Computed values

## diamond cubic Si [#227], Al_Si-B_Si pair, charge -1, spin 1/2, about C3v symmetry, nucleus: Si with 4 Si at 2.36 to 2.40 Å, 3.61 Å from the atom with the most spin, mean of 3 alike
r2SCAN on HSE06 geometries results
remark: probably depends on the cell's size
atomic spin population (Voronoi partitioning): 0.040 electrons

## monoclinic HfO2 [P21/c], W on Hf's site, charge -2, spin 1, about C1 symmetry, nucleus: Hf with 7 O at 2.04 to 2.25 Å, 3.45 Å from the atom with the most spin
PBEsol on HSE06 geometries results
remark: this charge is never the stable one
atomic spin population (Voronoi partitioning): 0.014 electrons

## Ga1 In1 O4 Zn1 [#10], N_i center, Ga and Zn ordered in rows, charge +2, spin 1/2, about Cs symmetry, nucleus: In with 6 O at 2.10 to 2.39 Å, 3.07 Å from the atom with the most spin, mean of 2 alike
PBEsol on HSE06 geometries results
atomic spin population (Voronoi partitioning): 0.007 electrons

## beta-Si3N4 [#176], Cr_Si center, charge -2, spin 2, about Cs symmetry, nucleus: Si with 4 N at 1.64 to 1.76 Å, 3.08 Å from the atom with the most spin, mean of 2 alike
HSE results
atomic spin population (Voronoi partitioning): 0.019 electrons
s contribution to the site's PAW-sphere spin magnetisation: 0.003 electrons
site-projected net spin of p character (PAW sphere): 0.005 electrons
Nd↑ − Nd↓ in the atom's PAW sphere: 0.005 electrons

## wurtzite GaN [#186], Mn_Ga center, charge 0, spin 2, about C3v symmetry, nucleus: Mn with 4 N at 1.91 to 2.01 Å, part of the defect and with the most spin
DD-PBE0 on HSE06 geometries results
atomic spin population (Voronoi partitioning): 3.749 electrons

## rutile SnO2, Fe_Sn center, charge -1, spin 5/2, about D2h symmetry, nucleus: Sn with 6 O at 2.04 to 2.09 Å, 3.16 Å from the atom with the most spin, mean of 2 alike
DD-PBE0 on HSE06 geometries results
atomic spin population (Voronoi partitioning): 0.004 electrons

## α-quartz SiO2, Mg_Si-V_O pair, charge +1, spin 1/2, about C1 symmetry, nucleus: Si with 4 O at 1.58 to 1.81 Å, part of the defect, 5.81 Å from the atom with the most spin
PBEsol on HSE06 geometries results
remark: HSE06, which gave the structure, may spread the hole too far
atomic spin population (Voronoi partitioning): 0.000 electrons

## sinoite (Si2N2O), N_O-V_O pair, charge +2, spin 1/2, about Cs symmetry, nucleus: Si with 4 N at 1.68 to 1.75 Å, 1.68 Å from the atom with the most spin, mean of 2 alike
HSE results
atomic spin population (Voronoi partitioning): 0.001 electrons
s contribution to the site's PAW-sphere spin magnetisation: -0.004 electrons
site-projected net spin of p character (PAW sphere): -0.009 electrons
Nd↑ − Nd↓ in the atom's PAW sphere: 0.007 electrons